First-principles data

compound; symmetry; case; functional; remark; result
rocksalt indium(III) nitride; -; -; r2SCAN meta-GGA; -; "In-projected ⟨ωph⟩ 156 1/cm; N-projected ⟨ωph⟩ 405 1/cm"
BiSbTe3; R3m; -; r²SCAN+rVV10; -; "vibrational Helmholtz energy A_vib at 50 K 14 meV/atom; vibrational Helmholtz energy A_vib at 100 K 4 meV/atom; vibrational Helmholtz energy A_vib at 200 K -30 meV/atom; vibrational Helmholtz energy A_vib at 298 K -76 meV/atom; vibrational Helmholtz energy A_vib at 600 K -262 meV/atom; vibrational Helmholtz energy A_vib at 1000 K -569 meV/atom"
cobalt diarsenide (CoAs2); P21/c, #14; -; r²SCAN + spin-orbit coupling; The undoped crystal's own electrons and holes change the coefficient by 10 μV/K or more up to 10¹⁸ per cm³ at 300 K, up to 10²⁰ at 600 K and up to 10²⁰ at 900 K, and the second set's often at heavier doping and lower temperature too. Those values, of which some even have their sign reversed, hang on the gap, and on giving electrons and holes the same relaxation time. r2SCAN usually makes a gap too narrow. HSE06 gives these bands a gap of 0.28 eV; "Seebeck coeff. (intrinsic, 3rd most conductive direction, 300 K) 288 μV K⁻¹; Seebeck coeff. (intrinsic, 3rd most conductive direction, 600 K) 134 μV K⁻¹; Seebeck coeff. (intrinsic, 3rd most conductive direction, 900 K) 77 μV K⁻¹"
RbBS2; R-3c, #167; CB electrons; HSE06 + spin-orbit coupling; -; "thermopower S with 1e+18 carriers/cm³ at 900 K -772 μV K⁻¹; thermopower S with 1e+19 carriers/cm³ at 900 K -574 μV K⁻¹; thermopower S with 1e+20 carriers/cm³ at 900 K -375 μV K⁻¹; thermopower S with 1e+21 carriers/cm³ at 900 K -173 μV K⁻¹"
Al2TiBr8; Pnnm, #58; -; r²SCAN+U+rVV10; -; E_form -1.31 eV/atom
Sr3SeO6; P21/c; -; r2SCAN meta-GGA; -; "Sr-projected ⟨ωph⟩ 142 1/cm; Se-projected ⟨ωph⟩ 325 1/cm; O-projected ⟨ωph⟩ 417 1/cm"
beryllium diphosphide (BeP2); P41212, #92; at 300 K; r2SCAN meta-GGA; -; "lattice component of thermal conductivity (κl) 60 W/m-K; isotopically pure lattice thermal conductivity 60 W/m-K; phonon thermal conductivity for a grain size of 100 nm 16 W/m-K; phonon thermal diffusivity Dph 32 mm²/s; volumetric specific heat at constant volume 1.86 MJ/(m³ K); heat-capacity-weighted relative anharmonic linewidth (% of phonon frequency) 0.27"
magnesium nitride (Mg3N2); R-3c, #167; p-type carriers; r²SCAN + spin-orbit coupling; -; "maximum power factor divided by relaxation time at room temperature 19 ×10¹⁰ W/(m K² s); maximum power factor divided by relaxation time at 600 K 42 ×10¹⁰ W/(m K² s); maximum power factor divided by relaxation time at 900 K 53 ×10¹⁰ W/(m K² s)"
YH2Br; P-3m1, #164; -; r²SCAN+rVV10; -; "Y-projected ⟨ωph⟩ 167 1/cm; H-projected ⟨ωph⟩ 1002 1/cm; Br-projected ⟨ωph⟩ 123 1/cm"
Li8TaO6; P-1; -; r2SCAN meta-GGA; -; "Li-projected ⟨ωph⟩ 444 1/cm; Ta-projected ⟨ωph⟩ 161 1/cm; O-projected ⟨ωph⟩ 401 1/cm"
HfZr2Ni4Sb4; I-42m, #121; p-type carriers; r²SCAN + spin-orbit coupling; The undoped crystal's own electrons and holes change the coefficient by 10 μV/K or more up to 10¹⁸ per cm³ at 600 K and up to 10¹⁹ at 900 K, and the second set's often at heavier doping and lower temperature too. Those values, of which some even have their sign reversed, hang on the gap, and on giving electrons and holes the same relaxation time. HSE06 gives these bands a gap of 0.82 eV; "thermopower S with 1e+18 carriers/cm³ at 900 K -90 μV K⁻¹; thermopower S with 1e+19 carriers/cm³ at 900 K 326 μV K⁻¹; thermopower S with 1e+20 carriers/cm³ at 900 K 379 μV K⁻¹; thermopower S with 1e+21 carriers/cm³ at 900 K 192 μV K⁻¹"
titanite-type CaGe2O5; C2/c; -; r2SCAN meta-GGA; without LO-TO splitting; maximum zone-center phonon frequency (no LO-TO splitting) 876 1/cm
GeSiS3; P21/c; -; r²SCAN+rVV10 and r²SCAN; -; "electron Fröhlich parameter αe 1.29; electron polaron binding energy 40 meV; e⁻ polaron eff. mass 0.74 m0; average LO phonon energy 30 meV"
In8Te12S3; C2/c, #15; -; r²SCAN and r²SCAN+rVV10; has imaginary modes; "high-frequency dielectric constant 11.1; index of refraction 3.33; Δn 0.149; normal-incidence reflectivity from ε∞ 0.289; clamped-ion polarisability 137 Å³ per formula unit; highest infrared-active longitudinal optical mode frequency 307 1/cm"
CsZnPO4; Pna21; -; r2SCAN meta-GGA; -; "spontaneous polarization 1.1 μC/cm2; upper-bound estimate of the polarization reversal barrier Eb 12.8 meV/atom; polar well depth ΔE per atom (upper bound) 12.8 meV/atom; ideal polarisation reversal field (upper limit) 194 MV/cm; energy difference ΔE (non-polar reference minus polar structure) 12.8 meV/atom"
MnFeO(BO3); Pnma; -; r²SCAN+U and HSE06; -; εs 15.2